First-principles data

* monoclinic HfSiGe2O8 [C2/m]: r2SCAN meta-GGA mean distance from the Si site to its 6 nearest neighbours 1.807 Å
* monoclinic ZrSi2GeO8 [Cm]: r2SCAN meta-GGA mean distance from the Si site to its 6 nearest neighbours 1.832 Å
* monoclinic Sr2SiH8 [C2/m]: r2SCAN meta-GGA mean distance from the Si site to its 6 nearest neighbours 1.602 Å
* monoclinic CaSiP2O8 [C2/c]: DFT (PBEsol) mean distance from the Si site to its 6 nearest neighbours 1.776 Å